Simulation summary

Within PBE+D3(BJ), an isolated sheet of tantalum disulfide (R-3m) (4 layers) is found to have a cleaving energy of 0.57 J m⁻².
Within revTPSS, fluorite-type nickel disilicide is found to have a DOS within ~0.4 eV of E_F of 0.298 states/eV per atom.
Within r2SCAN, orthorhombic perovskite calcium ruthenium trioxide(100) surface (11.1 Å film) is found to have a DOS within ~0.2 eV of E_F of 0.213 states/eV per atom, a spin polarization near the Fermi level of -99.35 % and a max. atomic spin moment m_s of 1.089 Bohr magnetons.
Within PBEsol, Zr at the Ti position (ZrTi) (site 1 of 3) in Ti5CN4 (R-3m) (6.67% Zr) is found to have a lattice parameter a of 3.007 angstrom, a cell length c of 36.83 angstrom, a ⟨d⟩ from the doped site to its 6 NNs of 2.185 angstrom and an atomic volume change ΔΩ/Ω_0 of 1.967 %.
alpha-sodium aluminate (under +1.2% of biaxial strain in the (0001) plane (on the ordered crystal's own axes)) was studied in LAK, where its computed largest spacing between adjacent energy levels near the Fermi level equals 5.490 eV and its computed highest occupied to lowest unoccupied eigenvalue gap equals 5.490 eV.
Ta2AsP (P-6m2) was studied in PBE, where its lowest zone-center optical phonon frequency (negative if imaginary) equals 148.4 1/cm.
A neutral Al antisite on the Sb site (AlSb) (site 2 of 2) in GaAlAsSb (Pm) (32-atom cell, from the pure elements) was studied in PBE+D3(BJ) (remark: doubtful: it includes the strain energy of another functional's geometry), where its ΔE_f equals 1.91 eV.
HfPtGe2(100) surface (Pmn2_1) (7.7 Å film) was studied in PBE, where its work function equals 4.36 eV.
The (001) surface plane of galena (lead sulfide) (Fm-3m) (15.1 Å film) was studied in HSE06@PBE, where its computed band-gap energy equals 1.28 eV. As measured, bulk PbS (Fm-3m) has a band gap of 0.4 eV (bulk).
A slab model of the (110) surface of Cr2Al (about 8 Å thick) was studied in r2SCAN (remark: doubtful), where its DOS within ~0.2 eV of E_F equals 0.581 states/eV per atom.
A sheet of HfSSe was studied in LDA, where its CBM effective mass equals 0.30 m_0.
Within rev-vdW-DF2, a neutral S antisite on the Se site (SSe) in PdSeS (P2_1/c) (24-atom cell, from the pure elements) is found to have a ΔE_f of -0.23 eV.